Computed values

RPBE//r²SCAN+rVV10 run on hydrogen-passivated silicon (001) 2×1 surface having SB steps with rebonded edge atoms, reaction Cl(g) + H* → HCl(g) (abstraction by a radical) at a surface Si atom that is rebonded to a step, surface cell area 4.73 nm² (remark: not checked against measurements; the path is probably at a poor site) finished: reaction energy (from the separated reactants to the separated products) = -1.13 eV, reaction energy (from the separated reactants to the adsorbed products, before desorption) = -1.16 eV, desorption energy of the gaseous product = 0.02 eV
rev-vdW-DF2 run on the reaction CH3C(O)CCHC(CCH)CH(C)CH2* → CH2CH(C)C(CCH)CHC* + CH3CO* on Ru(10-15) (remark: not checked against measurements) finished: reaction energy (each species adsorbed separately) = 0.12 eV
r²SCAN+rVV10 run on H-terminated Si(100)-(2×1) (one H per dimer atom), etch step F2(g) → F (on a further Si) + F (on a further Si), with the surface's Si-Si parted (the first reaction of F2 near the C-Si dimer bond of (*Si)2(*SiH)CH; C in place of the reacting Si atom), 1.18 nm² supercell (remark: not checked against measurements) finished: reaction energy (from the separated reactants to the product) = -7.82 eV
rev-vdW-DF2 run on N atom transfer from adsorbed HCN to the Si-terminated C54-TiSi2(111) surface, leaving CH* (remark: not checked against measurements) finished: reaction energy (each species adsorbed separately) = -0.82 eV
RPBE//rev-vdW-DF2 run on Mo(CO)4* dissociation into Mo(CO)3* and CO* on Mo(321) (remark: this method puts whole depositions too far uphill) finished: reaction energy (each species adsorbed separately) = -0.28 eV
RPBE//rev-vdW-DF2 run on reaction SiOC(CH3)(CHC(CH3)(O))* → acac* + Si* on Ni/Si-terminated NiSi(111), acac: acetylacetonate (remark: not checked against measurements; the surface itself rearranges) finished: reaction energy (each species adsorbed separately) = -0.32 eV
rev-vdW-DF2//r²SCAN+rVV10 run on bare Cu(100), reaction aniline → NHPh* + H* (by N-H scission), 1.01 nm² cell (remark: not checked against measurements) finished: reaction energy (from the separated reactants to the adsorbed products) = -0.63 eV
optB88-vdW//r²SCAN+rVV10 run on a-TiO2 (4.1 OH/nm²), reaction [C4H9S]* + TiCl4 → Cl* + [C4H9S]TiCl3 at a full inhibitor layer of butanethiol (bound by BuSH + OH* → C4H9S* + H2O; 2.7 per nm²), less one molecule per cell,, 1.46 nm² surface unit cell (remark: not checked against measurements; one patch of a glass that a learned potential made) finished: reaction energy (from the separated reactants to the separated products) = 0.39 eV
optB88-vdW//rev-vdW-DF2 run on dissociation of adsorbed cyclo[CH(SiI2)CHCHCHCH] into adsorbed Cp and adsorbed SiI2 on Ru/Si-terminated CsCl-type RuSi(110) (remark: not checked against measurements) finished: reaction energy (each species adsorbed separately) = 0.51 eV
r²SCAN+rVV10 run on clean W(110), reaction Hf(NMe2)4 → C8H23HfN4* + H* (by C-H scission; Hf(NMe2)4 = tetrakis(dimethylamido)hafnium) at a full inhibitor layer of trimethylamine (bound by NMe3 → C3H8N* + ½ H2; 3.4 per nm²), 1.48 nm² surface unit cell (remark: not checked against measurements; the inhibitors move aside, over an unknown barrier) finished: reaction energy (from the separated reactants to the adsorbed products) = 0.17 eV
RPBE//rev-vdW-DF2 run on AlClF2(ads) → AlClF(ads) + F(ads) on IrAl(110) with mixed Al/Ir termination (remark: this method puts whole depositions too far uphill) finished: reaction energy (each species adsorbed separately) = 0.58 eV
r²SCAN+rVV10 run on a-HfO2 (6.7 OH/nm²), reaction O-H* + Ru(EtCp)2 → O-Ru(EtCp)* + EtCpH (Ru(EtCp)2 = bis(ethylcyclopentadienyl)ruthenium) at a full inhibitor layer of 3-hexyne (bound by hexyne + H* → C6H11*; 2.5 per nm²), less one molecule per cell,, 1.19 nm² surface unit cell (remark: not checked against measurements; one patch of a glass that a learned potential made) finished: reaction energy (from the separated reactants to the adsorbed products) = 1.34 eV, reaction energy (from the separated reactants to the separated products) = 1.94 eV
r²SCAN+rVV10//rev-vdW-DF2 run on IrCl(CO)3* + Al* → Ir(CO)3* + AlCl* on Ir(111) (remark: this method puts whole depositions too far uphill) finished: reaction energy (each species adsorbed separately) = -1.14 eV
r²SCAN+rVV10 run on clean Co(0001), reaction [C6H5N]H* + HfCl4 → [C6H5N]HfCl3* + HCl at a full inhibitor layer of aniline (bound by aniline → C6H6N* + ½ H2; 2.0 per nm²), 1.47 nm² surface unit cell (remark: not checked against measurements; the separated products may be too high) finished: reaction energy (from the separated reactants to the separated products) = -0.37 eV
rev-vdW-DF2 run on reaction CO* → C* + O* on Mo/N-terminated β-Mo2N(001) (remark: not checked against measurements) finished: reaction energy (each species adsorbed separately) = -1.06 eV
rev-vdW-DF2 run on dissociation of cyclic CH(SiH2)CHCHCHCH* into (Cp)* + SiH2* on Si-terminated NbSi2(10-12) (remark: not checked against measurements) finished: reaction energy (each species adsorbed separately) = 0.27 eV